r2SCAN+rVV10 predicts that the band of the antisymmetric N-C stretch of CH3 bonded to N (one mode per cell) at the reacting site after the step Ge-H* + SiMe3(NMe2) → Ge-NMe2* + SiHMe3 on Ge(100)-(2×1), with one H on each dimer atom (1.3 nm² cell) (remark: not checked against measurements; the product may have lower forms) has an infrared intensity per cell for polarization perpendicular to the surface of 2.8 km/mol.
HSE06 gives Cu on Ge's site in rutile GeO2 [P42/mnm] (net spin 3 μB at charge 0 and 2 μB at charge -1) (remark: such barriers missed their lab check, and real ones can be far lower) a classical electron trapping barrier from configuration-coordinate potential energy curves, defect charge 0 before capture of 1.35 eV.
rev-vdW-DF2 on r2SCAN+rVV10 geometries gives one H2 molecule in glassy Na₂Si₂O₅ (at one cell's bottleneck, in a ring of 2 Na, 3 Si and 5 O atoms, centred 1.74 Å from the nearest atom of the undisturbed glass, closest contact H to O 2.01 Å) (remark: not checked against measurements; a learned potential made the glass; bonds of the glass change) an activation energy for permeation, from the gas phase to the top of the easiest path through the glass of 0.72 eV and an Ea for diffusion (highest transition state on the easiest route through the glass vs. the most stable site) of 0.76 eV.
PBEsol on r2SCAN geometries predicts that Mo-site Li in MoN [Pnma, no. 62] (chemical potentials bounded by the elemental phases or spontaneous vacancy formation, competing compounds not considered) (remark: not checked against measurements; the perfect host can distort, which makes this less sure) has a dissolution energy of Li from bulk Li (Mo-rich) of -0.74 eV and a dissolution energy of Li from bulk Li (N-rich) of -1.81 eV.
r2SCAN+rVV10 gives the etch step *PH2 + *PH → *P + PH3(g) (PH3 forming from PH2 and a neighbouring PH; once the site has reacted with 3 HCl) on clean InP(110) surface (lateral cell area of 1.47 nm²) (remark: not checked against measurements; a better way to the gas may need less; a higher saddle may lie on the way; the initial surface may have a lower form; the reference surface relaxed to a lower form; the saddle covers only a later part of the step) an overall activation barrier including product desorption (maximum energy increase from any state to a subsequent one) of 1.46 eV.
binary-encounter-Bethe (BEB) theory on G0W0 levels//ωB97X-D3(BJ) predicts that gaseous Ga(CH2SiMe3)Cl2 (name: dichloro(trimethylsilylmethyl)gallium) (remark: this method missed its lab check) has a peak electron-impact total ionization cross section (TICS) of 25.1 Å².
RPBE ΔSCF on r2SCAN+rVV10 geometries gives an In atom (bonded to 3 C, and to N of the surface) of intact adsorbed InMe3 on bare cubic TaN(100), distorted (coverage 0.65 per nm²) (remark: not checked against measurements; the thin slab distorts; the surface is metastable, as it has a lower form; the slab is probably too thin, so it may be 0.4 eV off; at best metastable, as a reacted form is lower) a work-function-corrected In 3d5/2 core-level shift relative to In bonded to 3 C in gaseous InMe3 (adsorbate-free surface Φ added) of -2.15 eV.
RPBE gives one adsorbed cobalt atom at a step with a triangular microfacet (B type) on the (0001) surface of zirconium (remark: the program warned about an electronic state; functionals disagree on its spin; the slab's magnetism may be an artefact) a step-foot site energy referenced to the terrace of -0.430 eV.
HSE06 ΔSCF on r2SCAN+rVV10 geometries gives a surface Hf atom (bonded to 6 O, and to F of the adsorbate; 3.1 Å below the adsorbate-free surface's top heavy atom) beside reacted CF2 (turned into CHF2 (with H from the slab, on Hf and O)) on non-crystalline HfO₂ carrying 6.7 OH per nm² of surface (adsorbate coverage of 0.84 per nm²) (remark: its lab check passed, but had no case like this; one small patch, and a learned potential made the glass; other products may be lower; less sure for a transition metal in a compound) a Hf 4f7/2 relative binding energy (substrate line set to zero) of 0.67 eV.
DD-PBE0 on HSE06 geometries gives a defect pair of Zr-site Al and a missing O atom in ordered Hf₀.₅Zr₀.₅O₂ [Pc, no. 7] (polar orthorhombic polymorph, (001) planes occupied alternately by hafnium and zirconium, net charge 0, electron spin 1/2, at the oxygen position averaging 2.19 Å from 2 Hf and 2 Zr, symmetry close to C1) a total spin population on the Al atoms of 0.00 electrons, a total spin population on the Hf atoms of 0.32 electrons, a total spin population on the O atoms of 0.31 electrons and a total spin population on the Zr atoms of 0.37 electrons.
rev-vdW-DF2 predicts that the reaction TiBr4* → TiBr3* + Br* on Al-terminated γ-TiAl(110) precovered with 17.5 Al per nm² (1.37 nm² cell) has a transition-state Ti–Br bond length for the bond being broken of 3.30 Å, a TS imaginary mode frequency with a frozen slab (absolute value) of 37 cm^-1, a Q_ads^TS (Bader, net) of -1.76 e and a zero-point energy contribution to the forward activation barrier of -0.01 eV.
r2SCAN+rVV10 gives the band of the Si-O stretch of OH bonded to Si (mixed with the motion of the slab's own bonds; 3 modes per cell) at the reacting site after the step O-HfCl3* + HCOOH → O-HfCl2(O2CH)* + HCl (earlier: HfCl4 binds at O-H and loses Cl as HCl) on α-cristobalite SiO2(101) with 4.9 single silanols per nm² (1.6 nm² cell) (remark: such values missed their lab check in r2SCAN+rVV10; the product may have lower forms) an intensity-weighted average harmonic wavenumber of 960 cm^-1 and a harmonic wavenumber with deuterium substituted for hydrogen of 947 cm^-1.